Relaxed structures from a DFT study of Co on Al's site at the threading edge (a-type) dislocation in AlN (P63mc)

They can include metastable forms and reference structures, such as a clean host or a free molecule. Learned potentials proposed many of the starting structures, and made any amorphous part.

The defect in the dipole's cell (Al339CoN340, net moment 4 μB), relaxed in r2SCAN:
680
Lattice="26.4386 0 -0.0002 1.6211 26.9622 -0.0001 0 0 9.9566" pbc="T T T"
Al 23.89 21.808 0.001
Co 23.584 19.037 0.076
N 8.987 9.061 1.821
N 22.212 16.241 1.843
N 18.908 0.213 1.898
N 22.176 0.177 1.898
N 25.466 0.252 1.898
N 2.354 0.411 1.897
N 15.609 0.356 1.898
N 12.286 0.549 1.899
N 5.684 0.581 1.898
N 8.986 0.651 1.9
N 20.561 2.834 1.894
N 23.799 2.841 1.894
N 0.63 2.931 1.896
N 17.315 2.912 1.896
N 3.947 3.093 1.898
N 14.023 3.072 1.898
N 7.312 3.297 1.901
N 10.669 3.287 1.901
N 19.002 5.528 1.892
N 22.184 5.487 1.891
N 25.375 5.525 1.892
N 2.16 5.644 1.897
N 15.797 5.646 1.897
N 5.455 5.858 1.905
N 12.52 5.855 1.905
N 8.985 6.246 1.931
N 20.66 8.194 1.883
N 23.726 8.187 1.883
N 17.616 8.296 1.883
N 26.78 8.278 1.883
N 3.339 8.463 1.88
N 14.63 8.477 1.88
N 6.213 8.75 1.856
N 11.76 8.751 1.857
N 22.197 10.885 1.874
N 25.183 10.94 1.875
N 19.217 10.967 1.875
N 1.69 11.124 1.877
N 16.28 11.157 1.878
N 4.593 11.375 1.872
N 13.377 11.389 1.872
N 7.489 11.623 1.858
N 10.484 11.626 1.858
N 20.73 13.62 1.865
N 23.676 13.593 1.865
N 17.821 13.837 1.875
N 26.592 13.782 1.874
N 3.059 14.031 1.876
N 14.909 14.058 1.876
N 5.989 14.242 1.871
N 8.985 14.317 1.869
N 11.981 14.252 1.871
N 25.074 16.415 1.866
N 19.356 16.5 1.868
N 1.519 16.691 1.878
N 16.449 16.734 1.877
N 4.466 16.886 1.877
N 13.5 16.906 1.877
N 7.47 16.988 1.876
N 10.496 16.994 1.876
N 23.53 19.088 1.89
N 20.951 19.161 1.858
N 26.306 19.332 1.875
N 18.093 19.393 1.871
N 2.84 19.515 1.88
N 5.892 19.631 1.882
N 12.062 19.649 1.882
N 15.112 19.551 1.879
N 8.978 19.678 1.882
N 23.881 21.809 1.908
N 20.373 21.876 1.906
N 27.298 22.031 1.899
N 17.016 22.105 1.895
N 4.142 22.202 1.893
N 7.368 22.302 1.89
N 10.569 22.321 1.89
N 13.773 22.254 1.891
N 22.151 24.474 1.901
N 25.474 24.525 1.902
N 18.824 24.603 1.9
N 2.381 24.704 1.897
N 15.5 24.803 1.896
N 5.693 24.866 1.895
N 12.222 24.934 1.895
N 8.967 24.955 1.895
Al 22.061 20.742 2.396
Al 18.603 21.138 2.45
Al 25.694 21.061 2.449
Al 18.924 2.02 2.474
Al 22.179 1.983 2.474
Al 25.448 2.054 2.474
Al 2.317 2.206 2.475
Al 15.642 2.16 2.474
Al 5.657 2.386 2.475
Al 12.316 2.358 2.475
Al 8.989 2.468 2.475
Al 20.584 4.633 2.476
Al 23.786 4.638 2.476
Al 0.572 4.725 2.478
Al 17.375 4.711 2.477
Al 3.845 4.883 2.48
Al 14.122 4.867 2.479
Al 7.209 5.091 2.498
Al 10.774 5.082 2.5
Al 19.105 7.324 2.48
Al 22.19 7.282 2.479
Al 25.282 7.32 2.48
Al 1.911 7.436 2.482
Al 16.053 7.441 2.482
Al 4.908 7.625 2.484
Al 13.067 7.625 2.484
Al 7.731 7.932 2.491
Al 10.242 7.929 2.491
Al 20.684 9.984 2.478
Al 23.705 9.976 2.479
Al 17.691 10.092 2.479
Al 26.71 10.071 2.48
Al 3.225 10.261 2.478
Al 14.748 10.279 2.477
Al 6.124 10.527 2.474
Al 11.85 10.53 2.473
Al 8.987 10.761 2.472
Al 22.195 12.661 2.476
Al 25.182 12.719 2.478
Al 19.219 12.751 2.476
Al 1.679 12.918 2.477
Al 16.298 12.957 2.475
Al 4.587 13.164 2.475
Al 13.387 13.179 2.475
Al 7.504 13.375 2.477
Al 10.469 13.379 2.477
Al 23.683 15.35 2.475
Al 20.717 15.384 2.471
Al 17.832 15.633 2.473
Al 26.595 15.565 2.476
Al 3.052 15.825 2.476
Al 14.923 15.854 2.475
Al 5.994 16.017 2.477
Al 11.976 16.028 2.477
Al 8.985 16.088 2.477
Al 22.197 17.963 2.465
Al 25.012 18.176 2.48
Al 19.446 18.292 2.459
Al 1.417 18.485 2.475
Al 16.552 18.531 2.473
Al 4.399 18.671 2.476
Al 13.56 18.693 2.474
Al 7.447 18.77 2.475
Al 10.513 18.776 2.475
Al 2.561 21.286 2.467
Al 15.344 21.329 2.466
Al 5.784 21.413 2.471
Al 12.15 21.434 2.471
Al 8.973 21.463 2.472
Al 23.819 23.623 2.459
Al 20.462 23.678 2.461
Al 27.191 23.818 2.47
Al 17.115 23.894 2.468
Al 4.075 23.988 2.472
Al 13.831 24.045 2.471
Al 7.348 24.092 2.472
Al 10.588 24.112 2.472
Al 22.157 26.294 2.47
Al 25.453 26.337 2.471
Al 18.855 26.412 2.47
Al 2.343 26.498 2.473
Al 15.534 26.604 2.472
Al 5.671 26.662 2.473
Al 12.239 26.737 2.472
Al 8.967 26.756 2.473
N 7.7 7.84 4.343
N 10.274 7.838 4.344
N 8.987 10.731 4.33
N 23.691 15.326 4.348
N 20.703 15.355 4.348
N 22.203 17.91 4.315
N 24.991 18.163 4.348
N 19.438 18.253 4.341
N 18.923 2.04 4.385
N 22.181 2.004 4.385
N 25.45 2.079 4.384
N 2.319 2.236 4.386
N 15.639 2.184 4.387
N 5.662 2.414 4.391
N 12.31 2.384 4.391
N 8.988 2.491 4.391
N 20.585 4.645 4.38
N 0.569 4.743 4.381
N 17.379 4.724 4.382
N 23.786 4.653 4.38
N 3.841 4.905 4.386
N 14.126 4.885 4.387
N 7.224 5.123 4.394
N 10.757 5.114 4.394
N 19.11 7.322 4.372
N 22.191 7.283 4.372
N 25.278 7.321 4.372
N 1.897 7.429 4.37
N 16.067 7.43 4.37
N 4.876 7.6 4.364
N 13.098 7.598 4.364
N 20.682 9.974 4.366
N 23.707 9.968 4.366
N 17.685 10.075 4.367
N 26.715 10.058 4.367
N 3.23 10.242 4.366
N 14.743 10.257 4.367
N 6.128 10.498 4.355
N 11.846 10.5 4.356
N 22.194 12.646 4.36
N 19.205 12.729 4.361
N 25.194 12.703 4.361
N 1.693 12.899 4.366
N 16.283 12.933 4.366
N 4.601 13.143 4.363
N 13.373 13.156 4.363
N 7.512 13.356 4.353
N 10.461 13.359 4.353
N 26.602 15.549 4.36
N 17.818 15.607 4.361
N 3.061 15.806 4.367
N 14.911 15.833 4.366
N 6.001 16.004 4.364
N 11.968 16.014 4.364
N 8.984 16.077 4.362
N 1.405 18.469 4.367
N 16.554 18.513 4.368
N 4.394 18.665 4.372
N 13.56 18.685 4.371
N 7.445 18.768 4.371
N 10.512 18.774 4.371
N 22.112 20.747 4.416
N 18.616 21.141 4.389
N 25.679 21.069 4.396
N 2.549 21.296 4.387
N 15.353 21.336 4.384
N 5.779 21.425 4.381
N 12.154 21.443 4.38
N 8.972 21.473 4.379
N 20.464 23.702 4.387
N 23.823 23.651 4.388
N 27.191 23.846 4.387
N 17.115 23.916 4.385
N 4.075 24.013 4.385
N 7.349 24.113 4.383
N 10.589 24.131 4.383
N 13.831 24.065 4.384
N 22.156 26.316 4.389
N 18.851 26.437 4.387
N 25.456 26.364 4.387
N 2.346 26.529 4.386
N 15.529 26.63 4.387
N 5.674 26.691 4.387
N 8.969 26.78 4.386
N 12.236 26.76 4.387
Al 5.442 5.867 4.94
Al 12.533 5.861 4.939
Al 8.984 6.302 4.862
Al 8.988 9.002 4.942
Al 18.905 0.237 4.962
Al 22.178 0.202 4.962
Al 25.47 0.283 4.962
Al 2.357 0.443 4.962
Al 15.605 0.382 4.961
Al 5.687 0.607 4.961
Al 12.284 0.573 4.96
Al 8.986 0.671 4.96
Al 17.315 2.933 4.961
Al 20.561 2.853 4.962
Al 23.801 2.862 4.962
Al 0.63 2.956 4.961
Al 3.946 3.12 4.959
Al 14.023 3.095 4.959
Al 7.313 3.323 4.953
Al 10.668 3.313 4.952
Al 19.007 5.537 4.961
Al 22.185 5.498 4.962
Al 25.371 5.538 4.961
Al 2.15 5.656 4.957
Al 15.808 5.654 4.956
Al 20.66 8.191 4.965
Al 23.725 8.186 4.965
Al 17.619 8.287 4.965
Al 26.777 8.273 4.965
Al 3.333 8.448 4.965
Al 14.637 8.46 4.965
Al 6.218 8.715 4.956
Al 11.756 8.714 4.956
Al 22.196 10.874 4.967
Al 25.189 10.928 4.967
Al 19.209 10.951 4.967
Al 1.7 11.107 4.966
Al 16.269 11.136 4.965
Al 4.606 11.352 4.963
Al 13.365 11.364 4.963
Al 7.501 11.594 4.961
Al 10.473 11.597 4.961
Al 20.718 13.6 4.967
Al 23.681 13.574 4.968
Al 17.806 13.813 4.964
Al 26.605 13.764 4.967
Al 3.075 14.009 4.965
Al 14.895 14.035 4.964
Al 6.002 14.222 4.965
Al 11.968 14.231 4.965
Al 8.986 14.301 4.963
Al 22.204 16.207 4.966
Al 25.073 16.391 4.966
Al 19.345 16.47 4.961
Al 1.526 16.67 4.968
Al 16.442 16.711 4.965
Al 4.472 16.87 4.969
Al 13.493 16.89 4.967
Al 7.472 16.978 4.967
Al 10.494 16.984 4.967
Al 23.488 18.992 4.988
Al 20.963 19.076 4.971
Al 26.279 19.31 4.975
Al 18.118 19.365 4.972
Al 2.824 19.505 4.973
Al 15.123 19.541 4.969
Al 5.886 19.63 4.969
Al 12.065 19.647 4.968
Al 8.977 19.678 4.967
Al 20.349 21.909 4.985
Al 23.914 21.858 4.994
Al 17.02 22.12 4.966
Al 27.297 22.057 4.969
Al 4.139 22.22 4.967
Al 7.367 22.316 4.965
Al 10.571 22.333 4.965
Al 13.776 22.266 4.965
Al 22.151 24.498 4.964
Al 18.82 24.629 4.963
Al 25.48 24.558 4.965
Al 2.384 24.735 4.965
Al 15.499 24.825 4.962
Al 5.695 24.892 4.964
Al 8.968 24.975 4.963
Al 12.222 24.953 4.962
N 6.213 8.75 6.835
N 11.76 8.751 6.835
N 8.987 9.061 6.799
N 7.489 11.623 6.836
N 10.483 11.626 6.836
N 20.729 13.623 6.845
N 23.675 13.596 6.843
N 5.989 14.242 6.85
N 8.985 14.316 6.847
N 11.981 14.252 6.849
N 22.208 16.244 6.822
N 25.068 16.425 6.838
N 19.351 16.497 6.847
N 20.928 19.149 6.825
N 23.513 19.115 6.822
N 18.908 0.213 6.876
N 22.177 0.178 6.876
N 25.467 0.254 6.876
N 2.354 0.411 6.875
N 15.609 0.356 6.876
N 12.287 0.549 6.877
N 5.684 0.581 6.877
N 8.986 0.651 6.878
N 20.561 2.835 6.872
N 23.8 2.841 6.873
N 0.63 2.931 6.874
N 17.315 2.913 6.874
N 3.947 3.093 6.876
N 14.023 3.072 6.876
N 7.312 3.297 6.879
N 10.669 3.287 6.879
N 19.002 5.528 6.87
N 22.184 5.488 6.869
N 25.375 5.526 6.87
N 2.16 5.644 6.875
N 15.797 5.646 6.876
N 5.455 5.858 6.883
N 12.52 5.855 6.884
N 8.985 6.246 6.91
N 20.66 8.195 6.861
N 23.726 8.188 6.861
N 17.616 8.296 6.862
N 26.78 8.278 6.861
N 3.339 8.463 6.858
N 14.63 8.477 6.859
N 22.197 10.886 6.852
N 25.182 10.942 6.853
N 19.217 10.967 6.854
N 1.689 11.126 6.856
N 16.279 11.157 6.856
N 4.593 11.375 6.85
N 13.377 11.388 6.85
N 17.82 13.836 6.854
N 26.591 13.787 6.852
N 3.059 14.031 6.855
N 14.909 14.057 6.854
N 1.519 16.691 6.857
N 16.447 16.732 6.855
N 4.466 16.885 6.856
N 13.499 16.906 6.855
N 7.47 16.988 6.855
N 10.496 16.994 6.854
N 26.311 19.337 6.851
N 18.089 19.389 6.854
N 2.838 19.514 6.859
N 5.891 19.631 6.86
N 12.061 19.649 6.86
N 15.11 19.55 6.859
N 8.978 19.677 6.86
N 23.903 21.829 6.889
N 20.365 21.876 6.873
N 27.302 22.034 6.875
N 17.015 22.103 6.872
N 4.143 22.202 6.871
N 7.368 22.302 6.869
N 10.569 22.321 6.868
N 13.773 22.254 6.869
N 22.153 24.474 6.881
N 25.477 24.531 6.881
N 18.824 24.603 6.877
N 2.382 24.705 6.875
N 15.501 24.803 6.874
N 5.693 24.866 6.873
N 12.223 24.934 6.874
N 8.967 24.955 6.873
Al 22.216 17.984 7.427
Al 24.975 18.208 7.427
Al 22.104 20.7 7.362
Al 18.604 21.136 7.431
Al 25.698 21.063 7.428
Al 2.561 21.285 7.445
Al 15.344 21.328 7.445
Al 5.784 21.413 7.449
Al 12.15 21.434 7.449
Al 23.823 23.627 7.45
Al 20.463 23.673 7.442
Al 27.192 23.82 7.448
Al 17.115 23.893 7.447
Al 4.075 23.988 7.45
Al 13.831 24.045 7.449
Al 22.157 26.294 7.449
Al 18.855 26.412 7.449
Al 15.534 26.604 7.45
Al 18.924 2.02 7.452
Al 22.179 1.983 7.452
Al 25.448 2.055 7.453
Al 2.317 2.206 7.454
Al 15.642 2.16 7.453
Al 5.657 2.386 7.454
Al 12.316 2.358 7.453
Al 8.989 2.468 7.453
Al 20.584 4.633 7.454
Al 23.786 4.638 7.455
Al 0.572 4.726 7.456
Al 17.375 4.711 7.455
Al 3.845 4.883 7.458
Al 14.122 4.867 7.457
Al 7.209 5.091 7.477
Al 10.774 5.082 7.478
Al 19.105 7.325 7.458
Al 22.19 7.283 7.457
Al 25.282 7.321 7.458
Al 1.911 7.436 7.461
Al 16.053 7.441 7.46
Al 4.908 7.625 7.462
Al 13.067 7.625 7.462
Al 7.731 7.932 7.469
Al 10.242 7.929 7.469
Al 20.685 9.985 7.457
Al 23.705 9.977 7.457
Al 17.691 10.092 7.457
Al 26.71 10.072 7.458
Al 3.225 10.262 7.456
Al 14.748 10.279 7.455
Al 6.124 10.527 7.452
Al 11.85 10.53 7.452
Al 8.987 10.761 7.45
Al 22.195 12.663 7.454
Al 25.181 12.722 7.455
Al 19.219 12.752 7.455
Al 1.677 12.921 7.454
Al 16.298 12.957 7.454
Al 4.587 13.164 7.454
Al 13.386 13.179 7.453
Al 7.504 13.375 7.455
Al 10.469 13.379 7.455
Al 20.718 15.388 7.453
Al 23.683 15.356 7.452
Al 17.83 15.632 7.453
Al 26.587 15.574 7.454
Al 3.051 15.825 7.455
Al 14.921 15.853 7.453
Al 5.994 16.017 7.456
Al 11.976 16.028 7.455
Al 8.985 16.088 7.455
Al 19.445 18.287 7.453
Al 1.411 18.484 7.456
Al 16.55 18.529 7.453
Al 4.397 18.671 7.454
Al 13.559 18.692 7.453
Al 7.446 18.77 7.453
Al 10.513 18.776 7.453
Al 8.972 21.463 7.45
Al 7.348 24.092 7.451
Al 10.588 24.112 7.451
Al 25.454 26.34 7.451
Al 2.343 26.499 7.452
Al 5.671 26.662 7.451
Al 12.239 26.737 7.451
Al 8.967 26.756 7.451
N 19.11 7.321 9.35
N 25.278 7.32 9.35
N 1.897 7.428 9.348
N 16.068 7.43 9.349
N 4.877 7.599 9.342
N 13.099 7.598 9.343
N 7.7 7.84 9.322
N 10.274 7.838 9.322
N 20.682 9.974 9.344
N 23.707 9.967 9.344
N 17.686 10.076 9.345
N 26.716 10.056 9.345
N 3.232 10.24 9.344
N 14.744 10.258 9.345
N 6.129 10.498 9.333
N 11.847 10.501 9.334
N 8.988 10.731 9.308
N 22.194 12.645 9.337
N 19.207 12.732 9.34
N 25.195 12.699 9.339
N 1.696 12.895 9.343
N 16.286 12.936 9.344
N 4.602 13.142 9.342
N 13.374 13.157 9.342
N 7.513 13.356 9.331
N 10.462 13.359 9.331
N 23.696 15.318 9.326
N 20.712 15.36 9.329
N 26.609 15.538 9.339
N 17.827 15.612 9.341
N 3.062 15.806 9.345
N 14.915 15.834 9.345
N 6.001 16.004 9.342
N 11.97 16.014 9.342
N 8.985 16.077 9.341
N 22.229 17.913 9.279
N 25.036 18.117 9.298
N 19.476 18.267 9.335
N 1.408 18.469 9.349
N 16.566 18.514 9.348
N 13.564 18.685 9.35
N 7.446 18.768 9.35
N 10.514 18.774 9.349
N 18.923 2.039 9.363
N 22.181 2.002 9.363
N 25.45 2.078 9.363
N 2.319 2.236 9.364
N 15.639 2.185 9.365
N 5.662 2.414 9.369
N 12.31 2.385 9.369
N 8.988 2.491 9.369
N 20.585 4.645 9.358
N 0.568 4.742 9.36
N 17.379 4.724 9.36
N 23.786 4.652 9.358
N 3.841 4.905 9.365
N 14.126 4.885 9.365
N 7.224 5.123 9.372
N 10.757 5.114 9.372
N 22.19 7.283 9.35
N 4.395 18.665 9.35
N 21.991 20.815 9.37
N 18.607 21.15 9.369
N 25.699 21.072 9.371
N 2.553 21.297 9.365
N 15.352 21.337 9.362
N 5.78 21.425 9.36
N 12.154 21.443 9.358
N 8.973 21.473 9.357
N 23.819 23.632 9.376
N 20.456 23.71 9.367
N 27.193 23.847 9.366
N 17.113 23.918 9.364
N 4.075 24.014 9.363
N 7.349 24.113 9.362
N 10.589 24.131 9.361
N 13.83 24.065 9.362
N 22.157 26.313 9.368
N 18.85 26.439 9.366
N 25.454 26.359 9.367
N 2.346 26.53 9.365
N 15.528 26.631 9.365
N 5.675 26.692 9.365
N 8.969 26.78 9.365
N 12.236 26.76 9.365
Al 8.984 6.302 9.84
Al 18.905 0.235 9.939
Al 22.177 0.2 9.94
Al 25.469 0.28 9.94
Al 2.357 0.442 9.941
Al 15.605 0.383 9.939
Al 5.687 0.607 9.939
Al 12.283 0.573 9.938
Al 8.986 0.671 9.938
Al 17.315 2.932 9.939
Al 20.562 2.853 9.94
Al 23.8 2.861 9.94
Al 0.63 2.955 9.939
Al 3.946 3.12 9.937
Al 14.023 3.095 9.937
Al 7.313 3.323 9.931
Al 10.668 3.313 9.931
Al 19.007 5.537 9.939
Al 22.185 5.497 9.94
Al 25.371 5.537 9.939
Al 2.15 5.655 9.935
Al 15.808 5.654 9.935
Al 5.442 5.866 9.918
Al 12.533 5.861 9.918
Al 20.66 8.191 9.943
Al 23.725 8.185 9.943
Al 17.619 8.288 9.943
Al 26.778 8.271 9.943
Al 3.333 8.448 9.943
Al 14.637 8.46 9.943
Al 6.218 8.715 9.934
Al 11.756 8.715 9.934
Al 8.988 9.002 9.92
Al 22.196 10.874 9.945
Al 25.19 10.925 9.945
Al 19.21 10.953 9.944
Al 1.701 11.105 9.944
Al 16.27 11.138 9.943
Al 4.606 11.352 9.941
Al 13.366 11.364 9.941
Al 7.501 11.594 9.939
Al 10.473 11.597 9.939
Al 20.722 13.603 9.944
Al 23.682 13.569 9.946
Al 17.809 13.817 9.942
Al 26.608 13.757 9.944
Al 3.076 14.009 9.943
Al 14.896 14.036 9.943
Al 6.003 14.222 9.943
Al 11.969 14.232 9.943
Al 8.986 14.301 9.942
Al 22.219 16.216 9.939
Al 25.079 16.372 9.945
Al 19.359 16.48 9.939
Al 1.525 16.668 9.945
Al 16.447 16.713 9.944
Al 4.473 16.87 9.947
Al 13.496 16.89 9.946
Al 7.473 16.978 9.945
Al 10.495 16.984 9.945
Al 21.032 19.119 9.937
Al 26.278 19.315 9.949
Al 18.136 19.371 9.946
Al 2.826 19.507 9.949
Al 15.129 19.541 9.947
Al 5.887 19.63 9.947
Al 12.068 19.647 9.946
Al 8.979 19.678 9.946
Al 20.361 21.904 9.944
Al 17.02 22.12 9.942
Al 27.299 22.057 9.946
Al 4.14 22.22 9.945
Al 7.368 22.316 9.944
Al 10.571 22.333 9.943
Al 13.776 22.266 9.943
Al 22.148 24.492 9.94
Al 25.475 24.548 9.942
Al 18.819 24.629 9.94
Al 2.384 24.735 9.943
Al 15.498 24.826 9.94
Al 5.696 24.892 9.942
Al 8.968 24.975 9.941
Al 12.222 24.953 9.941
